{"formula": "low-density amorphous InGaZnO4 (5.24 g/cm³)", "case": "O atom (neighbours Ga at 1.91 Å (which has 4 O), In at 2.14 Å (5 O), In at 2.25 Å (6 O), In at 2.38 Å (5 O); 2.7 Å from the defect) at an O vacancy holding one H (charge +1; as H on metal; the missing O was bonded to 2 In and 1 Ga; nearest metals Ga at 1.8 Å, In at 2.3 Å, In at 2.4 Å, Ga at 3.3 Å and In at 3.4 Å)", "xc": "LAK on r²SCAN geometries", "remark": "such values missed their lab check; a learned potential made the glass", "oxygen-17 quadrupolar coupling C_Q [MHz]": 3.27, "η_Q": 0.68}